## interface of Al0.5625In0.4375P with In0.25Ga0.75As0.125P0.875 grown on GaAs(001)
HSE06 + SOC results
electron barrier from the first layer into the second layer: 0.077 eV

## Si0.0625Ge0.9375/Si0.53125Ge0.375Sn0.09375 on Ge(001)
HSE06 + SOC results
remark: the electron barrier from the first layer into the second missed its lab check
electron barrier from the first layer into the second layer: -0.183 eV

## interface of In0.3125Al0.6875As0.3125P0.6875 with GaAs grown on GaAs(110)
HSE06 + SOC results
electron barrier from the first layer into the second layer: -0.130 eV

## interface of Ge with In0.0625Ga0.9375P0.6875Sb0.3125 grown on Ge(110)
HSE06 + SOC results
remark: this method failed a lab check: barrier for electrons
electron barrier from the first layer into the second layer: 0.362 eV

## interface of In0.625Al0.3125Ga0.0625P with In0.3125Al0.6875As0.3125P0.6875 grown on GaAs(001)
HSE06 + SOC results
electron barrier from the first layer into the second layer: -0.116 eV

## GaAs/GaP0.6875Sb0.3125 on GaAs(001)
HSE06 + SOC results
remark: the electron barrier from the first layer into the second and hole barrier from the first layer into the second missed their lab checks
electron barrier from the first layer into the second layer: 0.371 eV

## Ge0.875Sn0.125/GaP0.625Sb0.375 on Ge(110)
HSE06 + SOC results
remark: this method failed a lab check: barrier for electrons
electron barrier from the first layer into the second layer: 0.506 eV

## interface of In0.125Al0.25Ga0.625N with In0.125Al0.375Ga0.5N grown on GaN(10−10)
HSE06 + SOC results
remark: the electron barrier from the first layer into the second missed its lab check
electron barrier from the first layer into the second layer: 0.086 eV

## interface of ZnS0.375Se0.3125Te0.3125 with Al0.125Ga0.875P0.6875Sb0.3125 grown on GaAs(110)
HSE06 + SOC results
remark: this method failed a lab check: barrier for electrons
electron barrier from the first layer into the second layer: 0.243 eV

## interface of GaN with Al0.75In0.25N grown on GaN(0001)
HSE06 + SOC results
remark: the electron barrier from the first layer into the second missed its lab check
electron barrier from the first layer into the second layer: 0.030 eV